compound & space group & theory & magnetic moment per atom [μB/atom] \\
\hline
RhPdCuSn & F-43m & DFT-r2SCAN & 0.0 \\
Na-Au compound Na2Au & I4/mcm & DFT-r2SCAN & 0.0 \\
PbPtF6 & R-3 & optB86b-vdW & 0.0 \\
thorium aluminum silicide (ThAl2Si2) & I4/mmm & DFT-r2SCAN & 0.0 \\
La-Mn-Ru-Ga compound La2MnRuGa2 & P-4m2 & DFT-r2SCAN & 0.0 \\
rubidium strontium bromide (Rb2SrBr4) & C2 & DFT-r2SCAN & 0.0 \\
alpha-quartz GeO2 & P3121 & DFT-r2SCAN & 0.0 \\
cesium nickel fluoride (Cs2NiF6) & Fm-3m & DFT-r2SCAN & 0.0 \\
alpha-PbO & P4/nmm & HSE06+D3 & 0.0 \\
hafnium titanium nitride (Hf7Ti4N12) & R-3m & DFT-r2SCAN & 0.0 \\
thorium zirconium oxide (Th3ZrO8) & Pm-3m & DFT-r2SCAN & 0.0 \\
BaScInSe4 & Pnma & r2SCAN+rVV10 & 0.0 \\
Ba-Pd-Ga compound BaPd2Ga2 & C2/c & DFT-r2SCAN & 0.0 \\
Li2Ca3S4 & C2/c & DFT-r2SCAN & 0.0 \\
strontium lanthanum rhodium silicide (SrLaRh2Si2) & P4/nmm & r2SCAN+rVV10 & 0.0 \\
lanthanum rhodium phosphide (LaRh2P2) & P4/nmm & DFT-r2SCAN & 0.0 \\